An In atom (neighbours O at 2.00, 2.03, 2.15 and 2.20 Å; nearest metal Zn at 3.11 Å; 2.33 Å from the defect) at an O vacancy (charge +2; the missing O was bonded to 1 In, 1 Ga and 1 Zn; nearest metals In at 2.3 Å, Zn at 2.4 Å, Ga at 2.8 Å, In at 3.1 Å and Ga at 3.4 Å) in amorphous InGaZnO4 of low density (5.24 g/cm³) was studied in r2SCAN meta-GGA (remark: such values missed their lab check, which had only other elements; a learned potential made the glass), where its C_Q (e²qQ/h) of ¹¹⁵In equals 665 MHz and its η$_{Q}$ equals 0.55.